## triclinic Gd₆CoCl₁₀ (gadolinium cobalt chloride) [P-1]
r²SCAN+rVV10 results
spin polarisation of a current along its best direction: 0.0 %
largest altermagnetic splitting: 0.00 eV
mean altermagnetic splitting: 0.000 eV

## Li2TiF6 [P42/mnm]
HSE results
calculated least direct gap: 6.90 eV
density: 3.00 g/cm³
energy above competing phases: -33 meV/atom

## trigonal HfCoCuAl intermetallic [P3m1]
r²SCAN results
formation energy: -0.4 eV/atom

## orthorhombic CsMgAuSe₂ (cesium magnesium gold selenide) [Cmme]
HSEsol results
formation energy: -1.1 eV/atom

## monoclinic Y₃Mn₄ZnGa intermetallic [C2/m]
r²SCAN+rVV10 results
volume: 19 Å³/atom

## orthorhombic Sc₃MnSi₆ (scandium manganese silicide) [Cmcm]
GGA-PBE results
volume: 16 Å³/atom

## Ba2AsP5 [Cm]
r²SCAN+rVV10 results
volume: 25 Å³/atom

## rhombohedral Sr₃Sb₄O₁₃ [R3m]
r²SCAN results
density: 5.55 g/cm³
energy above competing phases: 141 meV/atom
cohesive energy: 4.70 eV/atom

## orthorhombic NaMgFeF₆ (sodium magnesium iron fluoride) [Imma]
r²SCAN+U results
magnetic moment: 0.0 μB/atom

## LiVO2 [C2/m]
GGA-PBEsol results
width W of the frontier d bands: 2.23 eV
strongest hopping in the frontier d bands: 0.352 eV
spread of the frontier d orbitals' levels: 0.13 eV

## tetragonal BaPdF₄ (barium palladium fluoride) [I4/mcm]
r²SCAN results
density: 5.11 g/cm³
energy above competing phases: -9 meV/atom
cohesive energy: 4.43 eV/atom
expt.: density 5.17 g/cm³ (KBrF4 type, pycnometry)

## hexagonal Mn₃FeSb₄ (manganese iron antimonide) [P6₃/mmc]
r²SCAN results
volume: 21 Å³/atom